Calculations on tetragonal Ge₂Ni₂PdTi (space group P4mm) with r2SCAN yield a formation energy per atom of -0.5 eV/atom.